Simulation summary

- Zr10ON10 (P3): r2SCAN incompressibility 228 GPa
- La3YSi4O13 (No. 2): r2SCAN incompressibility 95 GPa
- PrAlO3 (No. 167): r2SCAN incompressibility 205 GPa
- VB (No. 62), spin polarisation off: r2SCAN incompressibility 287 GPa
- AlZrTe2 (P-3m1): r2SCAN incompressibility 32 GPa
- BiVMoO7 (No. 2): r²SCAN+rVV10 incompressibility 70 GPa
- YScGa (No. 139): r2SCAN incompressibility 67 GPa
- NdNiB (No. 129): r²SCAN+rVV10 incompressibility 68 GPa
- In2V3Cl8 (No. 12): r²SCAN+rVV10 incompressibility 22 GPa
- AgAl4O7 (No. 12): PBEsol incompressibility 159 GPa
- La2YbAlBr3 (No. 123): r²SCAN+rVV10 incompressibility 40 GPa
- Pb4HfTi3O12 (No. 107): r2SCAN incompressibility 87 GPa
- SrLa3Sb2 (P4/nmm): r²SCAN+rVV10 incompressibility 46 GPa
- PdHfS2 (No. 156): r2SCAN incompressibility 103 GPa
- Ta9C2N7 (R-3m): r2SCAN incompressibility 352 GPa
- Y6Mg3O2N2H2Se6 (P-1): r2SCAN incompressibility 83 GPa
- Ca3AuN (Pm-3m): PBEsol incompressibility 60 GPa
- Zr5Al13Ge2 (No. 12): r2SCAN incompressibility 112 GPa
- HfTiW2C4 (P-3m1): r2SCAN incompressibility 326 GPa
- RaO2 (No. 139): r2SCAN incompressibility 72 GPa
- ScMg17Ge9 (No. 119): r2SCAN incompressibility 56 GPa
- WP12O24 (No. 2): r2SCAN incompressibility 39 GPa
- Mn2AlTe4 (No. 62): r2SCAN incompressibility 43 GPa
- AcZrO2N (No. 7): r2SCAN incompressibility 171 GPa